When orthorhombic CrGaS₂Br₂ (space group Pmm2) is calculated with DFT-PBE (remark: doubtful), the hole mass (harmonic mean over directions) is 6.124 m_e. We ran AM05 on Al substituting for Ge (site 1 of 2) in Ge2STe (space group Cm) (1 in 18) (remark: doubtful: it includes the strain energy of another functional's geometry) and found that its substitution energy is -0.4 eV. We ran DFT (LDA) on a (001)-oriented surface of tetragonal AuZr₂ (space group I4/mmm) (11.4 Å film) and found that its work function is 4.2 eV. When monoclinic NbWS₄ (space group Cm) is calculated with SevenNet-l3i5 (machine-learned potential) (remark: doubtful: it includes the strain energy of another functional's geometry), the energy of formation is -0.9 eV/atom. When a 2D sheet of tetragonal CuSnO₂ (space group P4mm) (2 layers) is calculated with PBE+D3(BJ) (remark: doubtful), the cleavage energy is 0.4 J/m2. We ran PBE+D3(BJ) on a 2D sheet of rhombohedral Sb₂Se₂Te (space group R-3m) (3 layers) and found that its cleavage energy is 0.4 J/m2. We ran HSE06@PBE on a (001)-oriented surface of rutile HfO₂ (6.4 Å film) and found that its calculated band gap is 5.7 eV. As measured, bulk HfO2 (monoclinic, P21/c) has a band gap of 6.0 eV (approximate). When the (010) surface of SnSiGe2 (space group Fmm2) (4.9 Å film, hydrogen-capped) is calculated with DFT-PBEsol, the ionization energy is 5.0 eV. We ran PBE+rVV10L on a (110)-oriented slab of NaCl (about 8 Å thick, with Ag for the outermost Na) and found that its electron affinity is 4.4 eV. We ran MACE-MPA-0 (machine-learned potential) on a hafnium-for-titanium substitution (Hf_{Ti}) in tetragonal Ti₂AuCuSi₄ (space group P-4m2) (1 in 8) and found that its substitution energy is -0.1 eV. We ran TPSS on the (110) surface of LiInO2 (space group I41/amd) (4.6 Å film) (remark: doubtful: it includes the strain energy of another functional's geometry) and found that its surface energy is 1.6 J/m2. We ran DFT-PBE on a (11-20)-oriented surface of trigonal Au₃AgIn (space group P3m1) (6.9 Å film) and found that its surface energy is 0.7 J/m2. We ran DFT (LDA) on a (10-10)-oriented slab of BaMg₂ (about 11 Å thick, with In for the outermost Mg) and found that its density of states within about 0.2 eV of the Fermi level is 0.934 states/eV per atom. We ran DFT-PBE on tetragonal Ge₃CSi₁₂ (space group I-4m2) (remark: doubtful: it includes the strain energy of another functional's geometry) and found that its energy of mixing from GeSi3 and CSi3 in the P-4m2 structure is 66.02 meV/atom. We ran DFT (LDA) on a calcium-for-scandium substitution (Ca_{Sc}) (site 2 of 2) in rhombohedral ordered Sc₀.₈In₀.₂N (space group R-3m) (25% Ca) and found that its lattice constant a is 3.208 Å, its lattice constant c is 39.61 Å, its mean distance from the doped site to its 6 nearest neighbours is 2.413 Å and its change in volume per atom is 5.170 %. We ran MACE-MPA-0 (machine-learned potential) on neutral interstitial tantalum (Taᵢ) in M'-type YTaO₄ (24-atom cell, from the pure elements) and found that its defect formation energy is 5.4 eV.